Computed values

crystal	symmetry	case	method	result	measured
orthorhombic YMgCo2Ni2	#44	(100) slab	r2SCAN	γ_surf 1.7 J m-2	-
hexagonal Sr3(BO3)P	#194	(11-20) slab	r2SCAN	γ_surf 0.8 J m-2	-
tetragonal TaPd	#129	-	r2SCAN	net spin moment 0.0 μB/atom	-
orthorhombic SrYScTe4	#62	-	r2SCAN+rVV10	average volume per atom 32 A^3/atom	-
Mg3Se2S	P-3m1	-	r2SCAN+rVV10	shear modulus G 51 GPa; Young's modulus 124 GPa	-
defect chalcopyrite ZnGa2Te4	-	-	r2SCAN+rVV10	enthalpy of formation -0.4 eV per atom	-
tetragonal BiThTe	#129	-	r2SCAN+rVV10	net spin moment 0.0 μB/atom	-
monoclinic LiNiO2	#12	(10-1) slab	r2SCAN	WF 4.6 eV	-
tetragonal CdAs2	#98	-	HSE06	computed VBM–CBM gap 0.9 eV	band gap 1.0 eV (tetragonal)
cubic NaYPd6O8	#200	-	r2SCAN	average volume per atom 12 A^3/atom	-
hexagonal LaCdTl	#194	-	r2SCAN	enthalpy of formation -0.5 eV per atom	-
hexagonal MnNiGe	#194	-	r2SCAN	K0 138 GPa	-
tetragonal Al2GeS	#122	-	r2SCAN	shear modulus G 38 GPa; Young's modulus 97 GPa	-
monoclinic InGaAl2O6	#15	-	HSE06	computed VBM–CBM gap 3.5 eV	-
chalcopyrite CdGeP2	#122	-	derived from DFT (r2SCAN)	r2SCAN mean-field band gap underlying one-shot GW 1.25 eV	-
pseudobrookite Fe2TiO5	-	-	r2SCAN+U	mass density 4.34 g/cm³; energy relative to competing phases 28 meV atom⁻¹	density 4.39 g/cm³ (pseudobrookite, mineral specific gravity)
triclinic La4MgMo2O12	#2	-	HSE06	net spin moment 0.0 μB/atom	-
monoclinic Li3P11	#8	ion: Li, by: vacancy, directions: 1	a search for hops corrected in HSE06 (with a learned potential, which alone relaxed some or all structures)	activation energy for lithium migration by the vacancy mechanism along the most favourable path, calculated with HSE06 0.64 eV	-
monoclinic Tl3HoS3	#11	-	r2SCAN+rVV10	K0 25 GPa	-
rhombohedral SrSiF6	#166	-	r2SCAN+rVV10	mass density 4.17 g/cm³; energy relative to competing phases -131 meV atom⁻¹; cohesive energy 5.37 eV per atom	-
cubic AuGa	#221	-	r2SCAN	enthalpy of formation 0.0 eV per atom	-
hexagonal NaAlPH	#186	-	diffusion Monte Carlo on cohesion (with LDA's fixed nodes, against r2SCAN)	ΔE_coh (DMC − DFT) -0.01 eV per atom	-
hexagonal WCo3	#187	-	r2SCAN	enthalpy of formation 0.3 eV per atom	-
mitscherlichite (K2CuCl4·2H2O)	-	-	HSE06	computed direct gap Eg^dir 3.64 eV	-